{"compound": "ordered CdS0.4Se0.6", "space_group": "C2/m", "system": "+6.75% [100]/[010] shear strain", "method": "PBEsol", "E_strain [meV/atom]": 12.25, "shear stress [GPa]": 2.692}
{"compound": "AgCuS", "space_group": "Cmcm", "system": "-2.4% biaxial strain in the (010) plane", "method": "LDA", "remark": "doubtful: it relaxed to a cell whose proportions differ from the given one's by over 8%", "E_strain [meV/atom]": 5.409, "avg. in-plane stress (+ = tension) [GPa]": -2.287}
{"compound": "Ta3Ge4Si2", "space_group": "C222", "system": "-2% uniaxial strain along [001]", "method": "PET-MAD-S 1.6 (machine-learned potential)", "E_strain [meV/atom]": 6.933, "σ (uniaxial, tension positive) [GPa]": -7.370}
{"compound": "MgZnO2", "space_group": "P3m1", "system": "+0.8% uniaxial strain along [0001]", "method": "MACE-MPA-0 (machine-learned potential)", "E_strain [meV/atom]": 0.301, "σ (uniaxial, tension positive) [GPa]": 0.993}
{"compound": "aluminum tantalate", "space_group": "Cmc2_1", "system": "under biaxial strain of +0.75% in the (001) plane", "method": "PBEsol", "E_strain [meV/atom]": 1.290, "avg. in-plane stress (+ = tension) [GPa]": 2.316}
{"compound": "Pd2Ni2GeSi3", "space_group": "Pm", "system": "-1.5% biaxial strain in the (001) plane", "method": "MACE-MPA-0 (machine-learned potential)", "E_strain [meV/atom]": 4.026, "avg. in-plane stress (+ = tension) [GPa]": -3.203}
{"compound": "hcp Cd", "space_group": "P63/mmc", "system": "+2% biaxial strain in the (0001) plane, other dimensions held", "method": "MACE-MPA-0 (machine-learned potential)", "E_strain [meV/atom]": 5.871, "avg. in-plane stress (+ = tension) [GPa]": 1.876}
{"compound": "t-tellurium", "system": "under biaxial strain of +1.5% in the (10-10) plane", "method": "PBEsol", "E_strain [meV/atom]": 3.034, "avg. in-plane stress (+ = tension) [GPa]": 1.012}
{"compound": "Zr3TiZn8", "space_group": "R3m", "system": "+2.25% uniaxial strain along [0001]", "method": "CHGNet 0.3.0 (machine-learned potential)", "E_strain [meV/atom]": 1.514, "σ (uniaxial, tension positive) [GPa]": 1.324}
{"compound": "CoRuGeSi", "space_group": "P4mm", "system": "-3% biaxial strain in (110), no Poisson relaxation", "method": "MACE-MPA-0 (machine-learned potential)", "E_strain [meV/atom]": 34.27, "avg. in-plane stress (+ = tension) [GPa]": -15.46}
{"compound": "ordered CdS0.8Te0.2", "space_group": "R3m", "system": "uniaxial strain ∥ [0001]: +0.75%", "method": "SevenNet-0 (machine-learned potential)", "E_strain [meV/atom]": 0.260, "σ (uniaxial, tension positive) [GPa]": 0.398}
{"compound": "NaLuO2", "space_group": "I41/amd", "system": "+2.25% biaxial strain in the (001) plane, other dimensions held", "method": "optB88-vdW", "E_strain [meV/atom]": 12.63, "avg. in-plane stress (+ = tension) [GPa]": 6.447}